Simulation summary

| compound | space group | case | theory | ΔEf(q = +2) with the Fermi energy at the VBM [eV] | ΔEf(q = +1) with the Fermi energy at the VBM [eV] | ΔEf(q = 0) with the Fermi energy at the VBM [eV] | ΔEf(q = -1) with the Fermi energy at the VBM [eV] |
|---|---|---|---|---|---|---|---|
| SiO2 | C222_1 | Cu interstitial defect (Cu_i), in the growth regime where the defect forms most readily | r2SCAN with HSE06 band edges | -2.65 | -1.58 | 3.80 | 9.83 |